Calculated properties

According to a mean-field microkinetic model on r²SCAN+rVV10//rev-vdW-DF2 (worse than guessing on published processes), thermal ALD of Rh on Rh(111) from Rh(EtCp)(cod), then O3, then H2 (doses: 10 Pa for 2 s then 100 Pa for 10 s then 100 Pa for 10 s, with 5 s purges, cod: 1,5-cyclooctadiene) (remark: this model missed its lab check; the model has no sink for the precursor's carbon, so any that stays limits growth; the slab's lower magnetic state isn't used; no growth of Rh; that may be false, as this functional puts deposition too far uphill) has a net Rh growth per cycle at 100 °C of 0.00 atoms/nm².
According to a mean-field microkinetic model on optB88-vdW//rev-vdW-DF2 (worse than guessing on published processes), RhSi thermal ALD with sequential RhH(PF3)4 and SiH3N(CH3)2 pulses on Si-terminated RhSi(011) (MnP-type cell with b < a < c) (doses: 10 Pa for 2 s then 100 Pa for 10 s, with 5 s purges) (remark: this model missed its lab check; growth from the precursor alone may be false; saturation is unsure, as dense layers rebuild the surface; self-limited growth, with solid SiP favoured) has a net Rh growth per cycle at 400 °C of 0.35 atoms/nm² and a net Si growth per cycle at 400 °C of 0.46 atoms/nm².